rev-vdW-DF2 run on LiGe2ICl4 in C2, no. 5 finished: ΔHf = -1.06 eV/atom
r2SCAN run on Hg2NiWO6 in R3 finished: magnetic moment per atom = 0.10 μB per atom
r2SCANh run on PZT 50/50 (Pb2ZrTiO6) in P4mm, no. 99 finished: V/N = 13.7 Å^3/atom
r2SCAN run on SrCuMnAsO6 in C2, no. 5 finished: maximum local magnetic moment = 3.22 μ_B, Js = 0.00 T, lowest energy among non-FM spin configurations, referenced to FM = -3 meV per magnetic atom
PBE run on Na2CrO2F in P63mc, no. 186 finished: V/N = 11.0 Å^3/atom
r2SCAN run on La2NiZnPb2 in P3m1, no. 156 finished: bulk modulus K = 63 GPa
HSEsol run on HgAl2Se4 in I-42m, no. 121 finished: ΔHf = -0.82 eV/atom
r2SCAN run on sodium bromate (NaBrO3) in P213, no. 198 finished: calculated band-gap energy = 5.19 eV [expt.: optical gap = 4.85 eV (single crystal, fundamental absorption, indirect transitions, optical absorption)]
r2SCAN run on Mn3IrN in P63/mmc finished: maximum local magnetic moment = 3.13 μ_B, Js = 0.66 T, magnitude of the spin polarization at the Fermi level = 18 %, lowest energy among non-FM spin configurations, referenced to FM = -233 meV per magnetic atom
HSE06 run on BiInSe3 in R3m, no. 160 finished: calculated direct band gap = 1.27 eV
PBE run on CdMn2O4 in I41/a finished: magnetic moment per atom = 0.00 μB per atom
r2SCAN+U run on NiIrO3 in P-1, no. 2 finished: ρ_calc = 9.53 g/cc, E_compound − E_competing phases = 134 meV per atom